Calculated properties

According to HSE06 ΔSCF on r²SCAN geometries, a Zn atom (neighbours O at 1.93, 1.96 and 2.00 Å; H at 1.62 Å; nearest metal Ga at 2.95 Å; 1.62 Å from the defect) at an O vacancy holding one H (charge +1; as H on metal; the missing O was bonded to 1 Ga and 2 Zn; nearest metals Ga at 1.6 Å, Zn at 2.0 Å, Zn at 2.1 Å, Zn at 3.4 Å and Ga at 3.6 Å) in reduced-density amorphous InGaZnO<sub>4</sub> (ρ = 5.24 g cm⁻³) (remark: not checked against measurements; a learned potential made the glass; without the cell's charged background, about 0.2 eV higher per unit of positive charge) has a core-level Zn 2p binding-energy shift (relative to its element's mean in the defect-free film) of 0.12 eV.